Computed values

Calculations on the second transition state in the aqueous cleavage of the Sn-O bond of Sn(CH3)(OH)2-OSn(OH)2CH3 (a cluster model of a tin-oxo resist) by HF2⁻ (3 further explicit waters, etchant at 1 mol/L, a path on which the metal first binds the new group; at this point: Sn-F forms) with ωB97M-V/SMD//B3LYP-D4 yield a Sn-O Wiberg bond order (bond to the leaving group) of 0.30, an intrinsic atomic orbital charge on the leaving O of -0.87 e and a Sn-F Wiberg bond order (forming bond) of 0.10. Calculations on the first activated complex formed as HCl splits the tin–oxygen bond of Sn(OH)F2-OSn(OH)3 (a cluster mimicking SnO2) in aqueous solution (3 further explicit waters, etchant at 1 mol/L, its parts already together, a path on which the metal first binds the new group; at this point: Sn-Cl forms) with ωB97M-V/SMD//B3LYP-D4 yield a Sn-O Wiberg bond order (bond to the leaving group) of 0.40, an intrinsic atomic orbital charge on the central Sn of 2.05 e, an intrinsic atomic orbital charge on the leaving O of -0.85 e and a Sn-Cl Wiberg bond order (forming bond) of 0.13. With ωB97M-V/SMD//B3LYP-D4, we obtain for the intermediate formed during Sn–O scission of the SnO2 model cluster Sn(OH)3-OSn(OH)3 by aqueous H3PO4 (4 further explicit waters, etchant at 1 mol/L, a path on which the metal first binds the new group; at this point: with the bond whole and a new group other than water on the metal) a Sn-O Wiberg bond order (bond to the leaving group) of 0.39, an intrinsic atomic orbital charge on the central Sn of 1.96 e and an intrinsic atomic orbital charge on the leaving O of -0.84 e.